First-principles data

We ran transition-state theory on HSE06-D3(BJ)//r2SCAN+rVV10 on the reaction Ru(chd)(CO)3 → Ru(chd)(CO)2* + CO (Ru(chd)(CO)3 = tricarbonyl(1,3-cyclohexadiene)ruthenium) at a full inhibitor layer of (dimethylamino)trimethylsilane (bound by SiMe3(NMe2) + H* → SiC3H9* + C2H7N; 2.8 per nm²), less one molecule per cell, on amorphous SiO2 with 4.1 OH per nm² (1.45 nm² cell, gas at 10 Pa) (remark: not checked against measurements; one patch of a glass that a learned potential made; the slab has a lower form; with estimated vibrations) and found that its Arrhenius E_a of the reaction from the adsorbed state at 250 °C is 1.69 eV, its log10[k(250 °C)/s⁻¹] for the adsorbed precursor state reacting is -2.3 and its base-10 logarithm of the reactive sticking coefficient, 250 °C is -14.5.

When a Ga atom (bonded to 4 O at 1.82 to 1.87 Å) (the highest in coupling of 3 such) in amorphous 1:1:4 indium-gallium-zinc oxide (defect-free, quenched sample 2) is calculated with LAK on r2SCAN geometries (remark: such values missed their lab check; a learned potential made the glass), the ⁷¹Ga quadrupolar coupling constant C_Q is 16.7 MHz.

We ran RPBE on the Rh vacancy on Rh/Si-terminated MnP-type RhSi(010) (ideal cut) (remark: not checked against measurements) and found that its E_form^eff (T = 300 °C, vs. bulk crystal at exact stoichiometry) is 0.73 eV.

When cation-codoped polar orthorhombic ZrO2 containing La (3.12% of cation sites) and Ta (3.12% of cation sites) (stress-free, one quasi-random Zr30LaTaO64 cell, uniform polarization reversal with the polar and spacer layers swapping roles) is calculated with r2SCAN (remark: not checked against measurements; the saddle didn't fully converge; another path to the same state is lower), the switching barrier E_b is 64.6 meV per formula unit.

We ran scalar-relativistic MP2 on a free pair of neutral sodium and iodine atoms (lowest electronic state found, relative to the separate atoms) (remark: not checked against measurements; less sure, as one determinant describes the pair poorly) and found that its potential energy of interaction with the atoms 0.45 Å apart is 1522.0 eV.

We ran HSE06 on polar Pca2₁ HfO2 containing Dy on 6.25% of cation sites together with compensating O-site vacancies on 1.56% of O sites (stress-free, one quasi-random Hf30Dy2O63 cell) (remark: not checked against measurements) and found that its tr(ε_∞)/3 is 4.37.

When a free pair of neutral iodine and xenon atoms (lowest electronic state found, relative to the separate atoms) is calculated with scalar-relativistic r2SCAN (remark: not checked against measurements), the potential energy of interaction with the atoms 0.35 Å apart is 10205.1 eV, the potential energy of interaction with the atoms 0.4 Å apart is 7146.9 eV, the potential energy of interaction with the atoms 0.45 Å apart is 5130.9 eV, the potential energy of interaction with the atoms 0.5 Å apart is 3783.2 eV, the potential energy of interaction with the atoms 0.6 Å apart is 2104.3 eV and the potential energy of interaction with the atoms 0.7 Å apart is 1268.7 eV.

We ran r2SCAN+rVV10 on the reaction B-C + NH3 → B-NH2 + H-C of one molecule with one B-C bond in amorphous SiBCN with 8% H (modelled as Si28B24N54C8H10) (at one 1.72 Å bond picked for a low transition state, with the attacked B bonded to 1 N and 2 C, and the leaving C to 4 B at angles of 87°, 109° and 119° to the bond) (remark: the glass is a bond-switching model; this glass's gap and easiest reactions may be those of defects) and found that its zero-point energy correction to the pre-reaction complex energy (relative to the free gas and the empty glass) is 0.17 eV, its ZPE of the transition state minus that of the free gas and the empty glass is 0.05 eV and its zero-point energy correction to the reaction energy (relative to the free gas and the empty glass) is 0.14 eV.

We ran rev-vdW-DF2 on an interstitial H atom beneath the Ru(10-10) surface (1.4 H atoms/nm², most stable site up to 2.15 Å deep) (remark: this method missed its lab check on pure metals) and found that its dissolution energy of hydrogen (reference: 0.5 H2 gas, negative means exothermic) is 0.50 eV and its ΔE vs. H(ads) is 1.06 eV.

When TiNiGe (space group Pnma, #62) (r2SCAN structure, axes b < a < c) is calculated with PBEsol, the ρ₀λ product along a (constant mean free path approximation) is 160 ×10⁻¹⁶ Ω m², the (ρ₀λ)_b, constant mean free path is 80.6 ×10⁻¹⁶ Ω m², the product of bulk resistivity and electron mean free path for current along c, with constant mean free path is 126 ×10⁻¹⁶ Ω m² and the ρ×λ figure of merit (constant mean free path, from the isotropic average of the conductivity tensor) is 113 ×10⁻¹⁶ Ω m².

We ran ωB97M-V//ωB97X-D3(BJ) on O⁻ production by DEA to gas-phase IrOBr3 with IrBr3 as the neutral fragment (remark: not checked against measurements; unsure, as CCSD(T) disagrees) and found that its 0 K thermochemical threshold energy is 2.33 eV.

When N on O's site in HfSiO4 (space group I41/amd) (charge +2, spin 1/2, about C1 symmetry, nucleus: O with 1 Si at 1.60 Å and 2 Hf at 2.14 to 2.31 Å, 2.8 Å from the atom with the most spin) is calculated with HSE06 (remark: a lower, rearranged state exists), the ¹⁷O HFC principal value A_ii (lowest in magnitude) is 0.88 MHz, the intermediate-magnitude principal value of the ¹⁷O hyperfine tensor is 1.01 MHz, the ¹⁷O HFC principal value A_ii (greatest in magnitude) is -12.9 MHz and the core-polarization contribution to the ¹⁷O isotropic hyperfine coupling constant is 3.62 MHz.

When HfI4 adsorbed on amorphous Al2O3 with 7.2 OH per nm² (1.11 nm² cell) is calculated with transition-state theory on HSE06-D3(BJ)//r2SCAN+rVV10 (remark: not checked against measurements; includes a surface proton's move; one patch of a glass that a learned potential made; the slab has a lower form), the E_a(molecular desorption, 250 °C) in the Arrhenius rate law is 2.80 eV, the log10 of the rate constant for non-dissociative desorption in s⁻¹ at 150 °C is -14.6, the log10 of the rate constant for non-dissociative desorption in s⁻¹ at 250 °C is -8.2, the log10 of the rate constant for non-dissociative desorption in s⁻¹ at 350 °C is -3.8 and the log10 of the rate constant for non-dissociative desorption in s⁻¹ at 450 °C is -0.7.

When the EI fragmentation ScS + e⁻ → S⁺ + Sc + 2e⁻ in the gas phase is calculated with r2SCAN-D4//ωB97X-D3(BJ) (remark: not checked against measurements), the 0 K thermochemical threshold energy is 15.71 eV.

When nitrogen substituting for oxygen in A-type lanthanum oxide (charge 0, spin 1/2, on the O site with 6 La at a mean 2.73 Å, about D3d symmetry, nucleus: La with 7 O at 2.36 to 2.74 Å, 4.78 Å from the atom with the most spin, mean of 6 alike) is calculated with DD-PBE0 on HSE06 geometries (remark: the isotropic part lacks core polarization), the ¹³⁹La isotropic hyperfine coupling constant is 0.53 MHz and the anisotropic HF constant b of ¹³⁹La (defined by A∥ = a + 2b) is 0.22 MHz.

We ran transition-state theory on optB88-vdW//r2SCAN+rVV10 on the reaction Mo(NMe2)4 → MoC8H24N4* (in which the surface's N-Si bond parts; Mo(NMe2)4 = tetrakis(dimethylamido)molybdenum) on amorphous Si3N4 with surface densities of 4.3 NH2 and 4.3 NH per nm² (1.16 nm² cell, gas at 10 Pa) (remark: r2SCAN+rVV10 missed its lab check on sticking probabilities; a structure isn't fully relaxed; its edge-sharing tetrahedra may be unusually reactive; one patch of a glass that a learned potential made; the adsorbed and transition states count from slightly different forms of the surface; the slab has a lower form; with estimated vibrations) and found that its log10[k(250 °C)/s⁻¹] for the adsorbed precursor state reacting is -2.5.

When tungsten substituting for hafnium in monoclinic hafnium oxide (charge +1, spin 1/2, about C1 symmetry, nucleus: Hf with 7 O at 2.04 to 2.23 Å, 3.42 Å from the atom with the most spin) is calculated with HSE06 (remark: hardly checked against measurements for such a metal; the isotropic part lacks core polarization), the isotropic hyperfine coupling constant of ¹⁷⁷Hf is 26.4 MHz and the ¹⁷⁷Hf dipolar HFC A_dip (A∥ = A_iso + 2A_dip) is 1.02 MHz.

When the 54 Zn atoms in amorphous In-Zn-O with In:Zn = 1:3 (defect-free, quenched sample 3) is calculated with r2SCAN with semicore states (remark: such values missed their lab check; a learned potential made the glass), the all-site mean magnitude of C_Q (eQV_zz/h) for ⁶⁷Zn is 21.8 MHz, the average magnitude of C_Q(⁶⁷Zn) for the 41 Zn atoms bonded to 4 O is 21.9 MHz and the average magnitude of C_Q(⁶⁷Zn) for the 11 Zn atoms bonded to 5 O is 16.2 MHz.

When gaseous SiF2(NH2)2 (name: diaminodifluorosilane) is calculated with B2GP-PLYP-D3(BJ)//ωB97X-D3(BJ) (remark: not checked against measurements), the vertical ionization energy is 10.71 eV and the IP_ad is 9.68 eV.

We ran HSE06 on r2SCAN+rVV10 geometries on rs-GaN with 25 cation% Yb (stress-free, one quasi-random Ga36Yb12N48 cell) (remark: the same calculation in r2SCAN+rVV10 missed its lab check) and found that its relative energy (wurtzite phase = 0) is 583.0 meV per formula unit.

When a 3-layer stack of MoSi2N4 in AbBcBbA CaAbAaC AcCbCcA stacking (sites lettered from the bottom, anions in capitals) is calculated with r2SCAN+rVV10 (remark: not checked against measurements), the valence band maximum at the Γ point with respect to the top-surface vacuum level is -5.407 eV, the layer-resolved VBM weight (layer 1, numbered bottom to top) is 3 %, the layer-resolved VBM weight (layer 2, numbered bottom to top) is 59 %, the layer-resolved VBM weight (layer 3, numbered bottom to top) is 38 %, the conduction band edge at K with respect to the vacuum level above the slab is -3.690 eV and the CBM weight on layer 1 from the bottom is 100 %.

When the fifth transition state in the aqueous cleavage of the Si-N bond of Si(SiH3)(NH2)2-NHSiH3 (a cluster model of silicon-rich nitride) by HF (3 further explicit waters, etchant at 1 mol/L, associative path; at this point: H transfer) is calculated with B3LYP-D4/C-PCM, the r(Si–N_leaving) is 2.043 Å and the absolute value of the imaginary frequency is 1012 cm-1.

When the reaction O-H* + Ru(tmm)(CO)3 → O-Ru(CO)3(tmm·H)* (Ru(tmm)(CO)3 = tricarbonyl(trimethylenemethane)ruthenium) at a full inhibitor layer of bis(dimethylamino)dimethylsilane (bound by SiMe2(NMe2)2 + H* → SiC4H12N* + C2H7N; 2.3 per nm²), less one molecule per cell, on hydroxylated monoclinic ZrO2(-111), with 4.5 bridging OH per nm² (1.33 nm² cell, gas at 10 Pa) is calculated with transition-state theory on optB88-vdW//r2SCAN+rVV10 (remark: not checked against measurements; with estimated vibrations), the log10[k(250 °C)/s⁻¹] for the adsorbed precursor state reacting is 0.6.

We ran LAK + Boltzmann transport with a constant mean free path on Ba3Pb5 (space group Cmcm, #63) (r2SCAN structure, axes b < a < c) (remark: the same calculation in r2SCAN missed its lab check) and found that its normal Hall coefficient at 295 K (low field along a, negative for n-type conduction) is 2.56 ×10⁻¹⁰ m³/C, its low-field ordinary Hall constant at 295 K for a field applied along the b direction (positive if hole-like) is 7.41 ×10⁻¹⁰ m³/C, its R_H (ordinary, B → 0, B ∥ c, T = 295 K, negative if electron-like) is -5.45 ×10⁻¹⁰ m³/C and its direction-averaged ordinary low-field Hall coefficient R_H at 295 K (negative for electrons) is 1.51 ×10⁻¹⁰ m³/C.

We ran HSE06 on r2SCAN geometries on an O atom (bonded to 3 In and 1 Zn; to 2 In and 1 Zn without the defect; 2.65 Å from the defect) at an O vacancy holding two H (charge 0; as two H on metals; the missing O was bonded to 2 In and 1 Zn; nearest metals In at 2.0 Å, In at 2.4 Å, Zn at 3.2 Å, Ga at 3.3 Å and Ga at 3.6 Å) in amorphous InGaZnO4 (remark: such values missed their lab check; a learned potential made the glass) and found that its ¹⁷O quadrupolar coupling constant C_Q is 2.50 MHz.

We ran scalar-relativistic MP2 on a free pair of neutral chlorine and tungsten atoms (lowest electronic state found, head-on collision, by centre-of-mass energy) (remark: not checked against measurements; lacks spin-orbit coupling, which matters here) and found that its minimum internuclear distance at a collision energy of 1 eV is 1.719 Å, its minimum internuclear distance at a collision energy of 3 eV is 1.653 Å, its minimum internuclear distance at a collision energy of 10 eV is 1.512 Å, its minimum internuclear distance at a collision energy of 30 eV is 1.314 Å and its minimum internuclear distance at a collision energy of 100 eV is 1.057 Å.

We ran ωB97X-D3(BJ) on gaseous RuOCl2⁻ (doublet, anion of: dichlorooxoruthenium) and found that its distance between Ru and O is 1.640 Å, its ruthenium–chlorine distance (centre to ligand) is 2.290 Å, its ∠Cl–Ru–Cl is 117 °, its min ∠Cl-Ru-O is 121 ° and its maximum Cl-Ru-O angle is 122 °.

We ran r2SCAN+rVV10 with HSE06 band edges on indium substituting for molybdenum in 2H-molybdenum ditelluride (remark: not converged with the cell's size; a charge may not be stable; this method missed its lab check) and found that its (+1/0) level relative to the valence band maximum is 0.35 eV and its (+1/0) level's depth below the conduction band minimum is 0.84 eV.

We ran LAK on CaRhIn (space group Pnma, #62) (r2SCAN structure, axes b < a < c) and found that its ρ₀λ product along a (constant mean free path approximation) is 17.2 ×10⁻¹⁶ Ω m², its (ρ₀λ)_b, constant mean free path is 12.3 ×10⁻¹⁶ Ω m², its product of bulk resistivity and electron mean free path for current along c, with constant mean free path is 16.3 ×10⁻¹⁶ Ω m² and its ρ×λ figure of merit (constant mean free path, from the isotropic average of the conductivity tensor) is 14.9 ×10⁻¹⁶ Ω m².

We ran r2SCAN on fluorine substituting for oxygen in amorphous indium zinc oxide with In:Zn = 2:1 (Fermi level at the conduction band minimum, against ½F2 and ½O2) (remark: a learned potential made the glass; not checked against measurements; some sites trap no further electrons) and found that its standard deviation of the formation energy over sites, charge state +1 is 0.26 eV.

We ran ωB97M-V/SMD//B3LYP-D4 on OH⁻ attack on a Ge(OH)F2-OGe(OH)3 cluster representing GeO2 with Ge–O bond rupture in aqueous medium (3 further explicit waters, etchant at 1 mol/L, associative path) (remark: this method missed its lab check; the change with temperature is unreliable) and found that its effective activation Gibbs energy at 80 °C (maximum rise above the lowest preceding minimum, reactants included) is 60.9 kJ/mol and its log10 of the per-bond transition state theory rate in s⁻¹ at 80 °C in 1 M etchant is 3.9.

We ran r2SCAN-D4//ωB97X-D3(BJ) on the gas-phase dissociative ionization e⁻ + ZnMe(NEt2) → ZnMe⁺ + NEt2 + 2 e⁻ (remark: not checked against measurements) and found that its 0 K thermochemical threshold energy is 10.32 eV.